DFT results

[r²SCAN] barium metagermanate in R-3, #148, +0.5% (11-20) biaxial strain: static dielectric constant = 14.7